First-principles data

CsRbNa2H4O4 (space group Cm) was studied in PBE, where its effective mass of electrons equals 0.52 mₑ.
SnZrGeSi3N8 (space group No. 6) was studied in r2SCAN+rVV10, where its effective mass of electrons equals 0.40 mₑ.